Calculated properties

Compound, System, Method, Specific surface energy [J/m^2]
mitrofanovite Pt3Te4, "(10-11) surface, 10.3 Å thick layer", PBE, 0.69